{"compound": "zinc-blende CdS", "space_group": "F-43m", "method": "DFT (r2SCAN)", "bulk modulus [GPa]": 61, "experiment": "CdS (hexagonal, P63mc): bulk modulus = 59 GPa (293 K, polycrystal average from single-crystal data)"}